First-principles data

* single Pd atom on freestanding 1T-HfSe2 monolayer with one Se vacancy in the top Se layer, at the transition state for crossing the sheet: r²SCAN+rVV10 (remark: the spin state depends on the k-mesh) m_Hirshfeld(Pd) 0.04 μB, N↑ − N↓ 0 μB